PBEsol ΔSCF on r2SCAN+rVV10 geometries gives a surface Al atom (bonded to 5 O; 0.7 Å below the adsorbate-free surface's top heavy atom) beside intact adsorbed MgCp2 on clean α-Al₂O₃(0001) (at a coverage of 0.73/nm²) (remark: its lab check passed, but had no case like this; partly dissociated, with a bond stretched by over 18%; its calibration, in a metal, may not carry over) an Al 2p3/2 core-electron binding energy (CEBE) from the adsorbate-free substrate's vacuum level on a scale anchored to one measured line of 78.34 eV.